Calculated properties

We ran binary-encounter-Bethe (BEB) theory on Hartree-Fock orbitals with an ωB97M-V threshold on gaseous InBr3(OMe2) (name: tribromo(dimethyl ether)indium) (remark: not checked against measurements) and found that its maximum total electron-impact ionization cross section is 22.1 Å² and its energy of the electron-impact ionisation cross-section maximum is 70 eV.
We ran rev-vdW-DF2 on an ordered monolayer of the phosphonic acid C8H19O3P (R-PO(OH)2 → RPO3* + H2, R = octyl) on adsorbate-free Cu(100) surface (remark: not checked against measurements; a small difference, which magnifies errors) and found that its energy change per molecule added on taking the packing density from 3.94 to 4.51 per nm² (negative if energy is released) is 0.5 eV and its energy change per molecule added on taking the packing density from 4.51 to 5.26 per nm² (negative if energy is released) is 3.1 eV.
When AlH2Cl* ⟶ AlHCl* + H* at the Al-terminated (110) facet of γ-phase TiAl is calculated with RPBE//rev-vdW-DF2 (remark: a bond is so stretched that an adsorbate may be little more than its pieces), the activation barrier relative to the adsorbed reactant is 0.14 eV.
We ran LAK + Boltzmann transport on Al-terminated L12 Al3Sc(100) with one adsorbed O atom per cell (134 Å² surface cell) (remark: the same calculation in r2SCAN missed its lab check on pure metals) and found that its non-specularity 1 − p of electron scattering (0 if specular) is 0.276, its (ρ − ρ_bulk)·d per surface of a thick film is 7.43 μΩ cm nm, its diffuse electron scattering cross section per defect is 34.5 Å² and its rise in ρd above the clean-surface value, normalised to one defect per nm² is 9.28 μΩ cm nm.
When CoH(PF2)(PF3)(ads) on CoAl(110) with Al/Co termination is calculated with rev-vdW-DF2 (remark: this method missed its lab check), the formation energy relative to Co(s), HF(g), PH3(g) and H2(g) is -5.34 eV.
When a PtSe2 bilayer with antiparallel layers shifting laterally from AbC AcB to AbC BaC stacking order (under a vertical pressure of 8 GPa, sites lettered from the bottom, anions in capitals) is calculated with LDA (remark: the same calculation in r2SCAN+rVV10 missed its lab check), the width of a shear domain wall in the Frenkel–Kontorova model is 1.48 nm.
When an O atom (bonded to 3 In; 3.35 Å from the defect) at interstitial H (charge -1; as a hydroxyl; nearest metals Zn at 2.5 Å, In at 2.7 Å, In at 2.7 Å, Ga at 2.9 Å and Ga at 3.6 Å) in low-density a-InGaZnO4 (ρ = 4.75 g/cm³) is calculated with r2SCAN (remark: not checked against measurements; a learned potential made the glass; it may ionize in a larger cell; metals trap two of the electrons, and in HSE06 such forms are almost never as stable as charge +1; without the cell's charged background, about 0.2 eV higher per unit of positive charge; with the core hole its sign may differ), the initial-state ΔBE(O 1s) vs. the O mean in the defect-free film is -0.62 eV and the O 1s binding energy shift in the initial-state approximation, relative to the same atom without the defect is -0.17 eV.
When W adatom on a freestanding 2H-WSe2 monolayer is calculated with r²SCAN+rVV10 + spin-orbit coupling (remark: the same atoms are lower as another defect; such values missed their lab check), the trap level Et − Ev (0/-) is 1.16 eV, the trap depth Ec − Et (0/-) is 0.25 eV, the vacuum-referenced (0/-1) charge transition level is -3.93 eV, the trap level Et − Ev (-/2-) is 1.87 eV, the trap depth Ec − Et (-/2-) is -0.45 eV and the vacuum-referenced (-1/-2) charge transition level is -3.22 eV.
When wurtzite Zn0.67Mg0.33O with Sr on 8.33% of the cation sites (stress-free, one quasi-random Zn28Mg16Sr4O48 cell) is calculated with r²SCAN+rVV10 (remark: not checked against measurements), the lattice parameter a is 3.302 Å and the c-axis lattice constant is 5.197 Å.
We ran a collision-limit estimate on PBE0-D3(BJ) on the gas-phase reaction CuCp(OH2) → CuCp + H2O (remark: not checked against measurements) and found that its log10(k∞,max/s⁻¹) at 200 °C is 6.7, its log10(k∞,max/s⁻¹) at 300 °C is 8.3 and its log10(k∞,max/s⁻¹) at 400 °C is 9.5.
When the gas-phase reaction SbMe2(NH2) → SbMe2 + NH2 is calculated with a collision-limit estimate on r²SCAN-D4//PBE0-D3(BJ) (remark: not checked against measurements), the log10(k∞,max/s⁻¹) at 200 °C is -10.7, the log10(k∞,max/s⁻¹) at 300 °C is -5.8 and the log10(k∞,max/s⁻¹) at 400 °C is -2.4.
When HfCl4 adsorbed on a full inhibitor layer of 3-hexyne (bound by hexyne → C6H9* + ½ H2; 3.4 per nm²) on W(110) (clean surface) (1.48 nm² cell, gas at 10 Pa) is calculated with transition-state theory on rev-vdW-DF2//r²SCAN+rVV10 (remark: not checked against measurements; with estimated vibrations), the log10 of the equilibrium fractional coverage by the intact molecule at 250 °C, ignoring reactions is -9.6.